## Nb6O (Fddd), (101) surface
GGA-PBEsol results
electron work function: 3.91 eV